First-principles data

Compound & Space group & Functional & E_ads(H2O) [eV] \\
\hline
monoclinic LaMoO4(010) & #15 & r²SCAN & -0.94 \\